First-principles data

Compound	System	Theory	Remark	Result
(0001)-oriented β-Si3N4 with a mixed surface termination of F (6.0 per nm²) and NH (6.0 per nm²)	etch step (*N)SiF3 + *Si-F → *N-*Si + SiF4(g), where the two that stay were already bonded before the step (SiF4 leaving, with a neighbour's F; once the site has reacted with 2 HF), 1.50 nm² supercell	RPBE//r2SCAN+rVV10	r2SCAN+rVV10 missed its lab check on barriers; a higher saddle may lie on the way; the product is barely a minimum; the saddle covers only part of the step	E_TS − E_products(ads) 0.17 eV
hydrogenated amorphous silicon carbonitride (SiCN:H) with 39% H (modelled as Si36N22C28H54)	reaction Si-N + CH3OH → Si-OCH3 + H-N of one molecule with one Si-N bond, at one 1.79 Å bond picked for a low product, with the attacked Si bonded to 4 N, and the leaving N to 3 Si at angles of 112° and 127° to the bond	rev-vdW-DF2 on r2SCAN+rVV10 geometries	barely checked against measurements; the glass is a bond-switching model; probably about 0.2 eV too low, to judge by coupled cluster on molecules	transition-state energy relative to the gas-phase molecule and pristine glass 3.25 eV; energy barrier relative to the most stable pre-reaction complex at the bond 3.75 eV
reaction 7/6 [Al(N(CH3)2)3]2(g) + TiBr4(g) → TiAl(s) + 4/3 AlBr3(g) + 7/2 HN(CH3)2(g) + 7/2 CH3NCH2(g)	-	ωB97M(2) with measured sublimation enthalpies and rev-vdW-DF2's formation energy of the solid	the same calculation in ωB97M-V missed its lab check	reaction enthalpy at 298 K 7.81 eV
process SiF3(OAc)(g) + e⁻ → SiF3(g) + OAc⁺(g, rearranged) + 2e⁻	-	B2GP-PLYP-D3(BJ)//ωB97X-D3(BJ)	not checked against measurements	0 K thermochemical limit for the reaction 12.95 eV